| Crystal | Case | Functional | Remark | ¹⁷O quadrupole coupling constant (C_Q) [MHz] |
|---|---|---|---|---|
| amorphous InGaZnO4 (a-InGaZnO4) | O atom (bonded to 4 In; 3.72 Å from the defect) at an O vacancy holding two H (charge 0; as two H on metals; the missing O was bonded to 3 In and 1 Zn; nearest metals In at 2.1 Å, In at 2.3 Å, Zn at 2.3 Å, In at 2.4 Å and Zn at 2.9 Å) | HSE06 on r2SCAN geometries | such values missed their lab check; a learned potential made the glass; includes a lasting rearrangement of the glass | -1.38 |